Simulation summary

PET-OMAD-S (machine-learned potential) run on CaZrN2 (space group P4/mmm), P2/m order with 67% unlike pairs finished: total-energy difference E − E(ordered R-3m) = 233.2 meV/atom
HSE run on Pb2SnCdTe4 (space group R3m, No. 160), R3m ordering, 20% unlike pairs (remark: doubtful: it includes the strain energy of another functional's geometry) finished: total-energy difference E − E(ordered R-3m) = -5.497 meV/atom
rev-vdW-DF2 run on ordered NiTe0.5Se1.5 (space group C2/m, No. 12) (remark: doubtful: the cells may differ in a second way, such as a distortion that only some of them made, so their differences needn't come from the stated change) finished: total-energy difference E − E(ordered R-3m) = -45.30 meV/atom
r²SCAN run on NaTbO2 (space group Imma) (remark: doubtful: it includes the strain energy of another functional's geometry) finished: total-energy difference E − E(ordered R-3m) = 92.30 meV/atom
optPBE-vdW run on ordered ScAs0.5Sb0.5 (space group R-3m, No. 166), P2/m ordering, 50% unlike pairs (remark: doubtful: it includes the strain energy of another functional's geometry) finished: total-energy difference E − E(ordered R-3m) = 0.006 meV/atom
GGA-PBEsol run on CdSn3Se4 (space group R-3m, No. 166), R3m ordering, 25% unlike pairs finished: total-energy difference E − E(ordered R-3m) = 0.315 meV/atom
r²SCAN run on La2AsBi (space group Fd-3m, No. 227) finished: total-energy difference E − E(ordered R-3m) = 0.583 meV/atom
BEEF-vdW run on ordered LaP0.5As0.5 (space group Fd-3m, No. 227) (remark: doubtful: it includes the strain energy of another functional's geometry) finished: total-energy difference E − E(ordered R-3m) = -0.036 meV/atom